Simulation summary

1. the reaction CHNH2* → CHNH* + H* on Si-terminated TiSi(210) (axes b < c < a): harmonic transition-state theory on r2SCAN+rVV10//rev-vdW-DF2 (remark: the same calculation in rev-vdW-DF2 missed its lab check on barriers) log₁₀ of the forward rate constant k<sub>f</sub> (s⁻¹) at 200 °C 0.6, log₁₀ of the forward rate constant k<sub>f</sub> (s⁻¹) at 300 °C 2.8, log₁₀ of the forward rate constant k<sub>f</sub> (s⁻¹) at 400 °C 4.4, log₁₀(k_−1/s⁻¹), reverse step, per site with θ = 1 for each reacting adsorbate, T = 300 °C 4.7
2. hexagonal LuNiAl in P-62m, r2SCAN lattice parameters and atomic positions: r2SCAN + Boltzmann transport with a constant mean free path (remark: this method missed its lab check; the bands' parts of the mean Hall coefficient nearly cancel, so unequal scattering could change even its sign; so anisotropic that a polycrystal's value can lie far from the mean) 1/(e·abs(mean R<sub>H</sub>)) at 295 K 10.7 ×10²² cm⁻³, Hall mobility at 295 K divided by the mean free path in nm 0.494 cm²/(V s)